Computed values

m-zirconium dioxide, (Cl_O + Mg_Zr) complex, energetically preferred configuration in each charge state
functional: r²SCAN
remark: the supercell may bias an open shell's anisotropy; unreliable, as a carrier is only weakly bound; not checked against measurements
dΔE_f/dε for (001) in-plane biaxial strain (positive in tension), q = -2, εF = 0 at the VBM: -189 meV/%
∂E_form/∂ε for [100] uniaxial loading with free lateral relaxation, tensile strain positive, charge -2, Fermi energy at the VBM: -122 meV/%

gallium-doped rocksalt Zn0.67Mg0.33O, dopant site fraction 4.17%, compensating cation-vacancy site fraction 2.08%, stress-free, Zn29Mg16Ga2O48 SQS supercell, one configuration
functional: r²SCAN
remark: the same calculation in r2SCAN+rVV10 missed its lab check
energy difference from the wurtzite phase, E − E_wurtzite: 38.1 meV per formula unit